Calculated properties

Formula  Space group  Case  Theory  Remark  Formation energy [eV]
GaAlAsSb  P1  neutral Sb-on-As antisite (site 2 of 3), 36-atom cell, from the pure elements  HSE  doubtful: it includes the strain energy of another functional's geometry  0.5
In3Al2AsSb4  C2  neutral Al interstitial, 30-atom cell, from the pure elements  GGA-PBEsol  -  2.0
Mg2Pb5S7  C2/m, monoclinic  neutral sulfur self-interstitial, 42-atom supercell, elemental reference states  HSE  doubtful: it includes the strain energy of another functional's geometry  1.6
HfTi3Mo4C8  P2/m, monoclinic  neutral carbon vacancy (site 3 of 3), 32-atom supercell, elemental reference states  MACE-MPA-0 (machine-learned potential)  -  -0.7
Ta6CoSn2  P31m, trigonal  neutral tantalum-on-tin antisite defect, 27-atom supercell, elemental reference states  r²SCAN  -  1.2
Fe4Cu3CdO12  Im-3, cubic  neutral copper-on-iron antisite defect, 40-atom supercell, elemental reference states  r²SCAN  doubtful  2.6
Ti3ZnC2  P63/mmc  neutral Ti vacancy (6-fold site), 48-atom cell, from the pure elements  GGA-PBEsol  -  7.9
YCrPt6  P4/mmm  neutral Pt vacancy (next to 8 Pt and 4 Y), 32-atom cell, from the pure elements  GGA-PBEsol  -  1.3
LaAg2Zn10  P-1, triclinic  neutral silver-on-zinc antisite defect (next to 2 Ag, 1 La and 11 Zn), 26-atom supercell, elemental reference states  r²SCAN  -  0.2
Pd9ZnBi2  P4/mmm, tetragonal  neutral palladium-on-bismuth antisite defect, 24-atom supercell, elemental reference states  r²SCAN  -  1.3
RbVN2  Fd-3m  neutral N vacancy, 32-atom cell, from the pure elements  GGA-PBEsol  -  2.7
Li2HgSiSe4  I-42m, tetragonal  neutral mercury-on-silicon antisite defect, 32-atom supercell, elemental reference states  DFT-LDA  doubtful: it includes the strain energy of another functional's geometry  2.9
Y2ScInN4  Pmm2, orthorhombic  neutral indium self-interstitial, 32-atom supercell, elemental reference states  HSE  doubtful: it includes the strain energy of another functional's geometry  9.4
YCuF6  R-3, rhombohedral  neutral yttrium-on-copper antisite defect, 32-atom supercell, elemental reference states  r2SCAN+D3(BJ)  -  -10.1
CuAlSnSe4  Imma  neutral Cu interstitial, 28-atom cell, from the pure elements  GGA-PBEsol  -  0.4
Sr2Ir4AlGe3  P-4m2, tetragonal  neutral germanium vacancy (4-fold site), 30-atom supercell, elemental reference states  r2SCAN+SOC  -  2.7
Sr2AuAl  R3m, rhombohedral  neutral aluminum-on-gold antisite defect, 52-atom supercell, elemental reference states  DFT-LDA  doubtful: it includes the strain energy of another functional's geometry  1.1
Pt2Pd9Cu  P4/mmm, tetragonal  neutral copper vacancy, 48-atom supercell, elemental reference states  r²SCAN  -  1.5
Na2MnSiSe4  P-4, tetragonal  neutral manganese-on-sodium antisite defect (site 1 of 3), 32-atom supercell, elemental reference states  r2SCAN+rVV10  doubtful: it includes the strain energy of another functional's geometry  2.3
lithium strontium orthosilicate  I-42m, tetragonal  neutral oxygen self-interstitial, 32-atom supercell, elemental reference states  HSE  doubtful: it includes the strain energy of another functional's geometry  1.7
Na2PbMnBr6  R3, rhombohedral  neutral bromine vacancy (site 1 of 2), 30-atom supercell, elemental reference states  PET-OMat-S (machine-learned potential)  -  2.7
Sc4Ru3Pd  P4/mmm, tetragonal  neutral ruthenium vacancy (site 3 of 3), 32-atom supercell, elemental reference states  PET-OMAD-S (machine-learned potential)  -  1.5
Ac2CoSnO6  C2/m, monoclinic  neutral oxygen vacancy (5-fold site), 30-atom supercell, elemental reference states  HSE  not the ground state; doubtful: it includes the strain energy of another functional's geometry  4.5
NaBaTa2O6  Cmmm, orthorhombic  neutral tantalum vacancy, 30-atom supercell, elemental reference states  r²SCAN  -  9.5